{"compound": "32 µm of 3C-C, doped to 2e15 cm⁻³", "method": "Quantum ESPRESSO (PBE)", "remark": "an upper limit", "base-10 logarithm of the tunnel current density at breakdown [A/cm²]": -20}
{"compound": "doped GaP layer (d = 2 µm, N = 1·10¹⁵ cm⁻³)", "method": "VASP (mBJ)", "remark": "an upper limit", "base-10 logarithm of the tunnel current density at breakdown [A/cm²]": -20}
{"compound": "20-µm-thick zinc-blende SiC drift layer with a doping concentration of 7×10¹⁵ cm⁻³", "method": "VASP (PBE)", "remark": "an upper limit", "base-10 logarithm of the tunnel current density at breakdown [A/cm²]": -20}
{"compound": "30-µm-thick zinc-blende GaN drift layer with a doping concentration of 2×10¹⁵ cm⁻³", "method": "Band-to-band tunnelling model with HSE06 gap and PBE momentum matrix elements", "remark": "an upper limit", "base-10 logarithm of the tunnel current density at breakdown [A/cm²]": -20}
{"compound": "doped GaAs layer (d = 1 µm, N = 2·10¹⁵ cm⁻³)", "method": "band-to-band tunnelling in the simulated diode, from HSE06-matched PBE bands", "base-10 logarithm of the tunnel current density at breakdown [A/cm²]": -13.2}
{"compound": "20 µm, 4 × 10¹⁵ cm⁻³ doped 4H-BP epilayer", "method": "VASP (PBE)", "remark": "an upper limit", "base-10 logarithm of the tunnel current density at breakdown [A/cm²]": -20}